LiTlPdO4 in Imma by r2SCAN+SOC => valence-band spin splitting Δ$_{v}$ 0.00 meV, valence-band spin-splitting constant 0.00 eV Å, conduction-band spin splitting 0.00 meV, conduction-band spin-splitting coefficient α 0.00 eV Å
TlSrNbS4 in P21/m by r2SCAN+SOC => valence-band spin splitting Δ$_{v}$ 0.00 meV, valence-band spin-splitting constant 0.00 eV Å, conduction-band spin splitting 0.00 meV, conduction-band spin-splitting coefficient α 0.00 eV Å
AcPaS4 in P4/mmm by r2SCAN+SOC => valence-band spin splitting Δ$_{v}$ 0.00 meV, valence-band spin-splitting constant 0.00 eV Å, conduction-band spin splitting 0.00 meV, conduction-band spin-splitting coefficient α 0.00 eV Å
TeSe in #1 by r2SCAN+SOC => valence-band spin splitting Δ$_{v}$ 220 meV, conduction-band spin splitting 20 meV
TlCuPSe$_{3}$ in #14 by r2SCAN+SOC => valence-band spin splitting Δ$_{v}$ 0.00 meV, valence-band spin-splitting constant 0.00 eV Å, conduction-band spin splitting 0.00 meV, conduction-band spin-splitting coefficient α 0.00 eV Å
AgPbInF$_{6}$ (silver lead indium fluoride) in #102 by r2SCAN+SOC => valence-band spin splitting Δ$_{v}$ 11 meV, conduction-band spin splitting 9 meV, conduction-band spin-splitting coefficient α 0.19 eV Å
RbTlGeS$_{3}$ in #12 by r2SCAN+SOC => valence-band spin splitting Δ$_{v}$ 0.00 meV, valence-band spin-splitting constant 0.00 eV Å, conduction-band spin splitting 0.00 meV, conduction-band spin-splitting coefficient α 0.00 eV Å
AgSb(PO$_{4}$)$_{2}$ in #147 by r2SCAN+SOC => valence-band spin splitting Δ$_{v}$ 0.00 meV, valence-band spin-splitting constant 0.00 eV Å, conduction-band spin splitting 0.00 meV, conduction-band spin-splitting coefficient α 0.00 eV Å
CsLiHg2Br6 in R-3 by r2SCAN+SOC => valence-band spin splitting Δ$_{v}$ 0.00 meV, valence-band spin-splitting constant 0.00 eV Å, conduction-band spin splitting 0.00 meV, conduction-band spin-splitting coefficient α 0.00 eV Å
Ba$_{2}$P$_{6}$O$_{17}$ in #4 by r2SCAN+SOC => valence-band spin splitting Δ$_{v}$ 0.00 meV, conduction-band spin splitting 0.00 meV
Na$_{2}$ZnSiO$_{4}$ in #33 by r2SCAN+SOC => valence-band spin splitting Δ$_{v}$ 5 meV, conduction-band spin splitting 0.00 meV
AgGaTe$_{3}$ (silver gallium telluride) in #15 by r2SCAN+SOC => valence-band spin splitting Δ$_{v}$ 0.00 meV, valence-band spin-splitting constant 0.00 eV Å, conduction-band spin splitting 0.00 meV, conduction-band spin-splitting coefficient α 0.00 eV Å
C$_{7}$H$_{4}$Ag$_{2}$O$_{6}$S in #2 by r2SCAN+SOC => valence-band spin splitting Δ$_{v}$ 0.00 meV, valence-band spin-splitting constant 0.00 eV Å, conduction-band spin splitting 0.00 meV, conduction-band spin-splitting coefficient α 0.00 eV Å
CaBiInCl$_{6}$ (calcium bismuth indium chloride) in #163 by r2SCAN+SOC => valence-band spin splitting Δ$_{v}$ 0.00 meV, valence-band spin-splitting constant 0.00 eV Å, conduction-band spin splitting 0.00 meV, conduction-band spin-splitting coefficient α 0.00 eV Å
C$_{8}$H$_{8}$Br$_{2}$O$_{2}$ in #14 by r2SCAN+SOC => valence-band spin splitting Δ$_{v}$ 0.00 meV, valence-band spin-splitting constant 0.00 eV Å, conduction-band spin splitting 0.00 meV, conduction-band spin-splitting coefficient α 0.00 eV Å
K$_{2}$S$_{3}$ (potassium sulfide) in #36 by r2SCAN+SOC => valence-band spin splitting Δ$_{v}$ 3 meV, conduction-band spin splitting 0.00 meV